Computed values

Q: What does PBEsol give for Ge substituting for P (site 3 of 3) in In6N2P3Sb (Pm) (1 in 6)?
A: The electronic density of states near the Fermi level (within about 0.4 eV) is 0.155 states/eV per atom.

Task: estimate the vdW-DF-cx result for Ba2C2Br (C2/c) (remark: doubtful: the average over energy may be far from the value at the Fermi level itself, and can even change the other way).
Answer: electronic density of states near the Fermi level (within about 0.4 eV) 0.358 states/eV per atom

Q: What does PBEsol give for Sc6P2As3Sb (#12) (remark: doubtful: it relaxed to a cell whose proportions differ from the given one's by over 8%)?
A: The electronic density of states near the Fermi level (within about 0.4 eV) is 0.180 states/eV per atom.

Q: What does optB88-vdW give for Cu2Ir7Y2La (#12)?
A: The electronic density of states near the Fermi level (within about 0.4 eV) is 0.721 states/eV per atom.

Q: What does LDA give for a neutral Ga-on-Y antisite in YGa5Al (P4/mmm) (28-atom cell)?
A: The electronic density of states near the Fermi level (within about 0.4 eV) is 0.388 states/eV per atom.

Task: estimate the r²SCAN+D3(BJ) result for GaB3N2P2 (#8).
Answer: electronic density of states near the Fermi level (within about 0.4 eV) 0.105 states/eV per atom

Q: What does HSE06 give for In_Pt in Cu3Au-type SnPt3 (1 in 24)?
A: The electronic density of states near the Fermi level (within about 0.4 eV) is 0.246 states/eV per atom.

Task: estimate the TM result for Sb_Al in A15 AlNb3 (#223) (1 in 8).
Answer: electronic density of states near the Fermi level (within about 0.4 eV) 1.225 states/eV per atom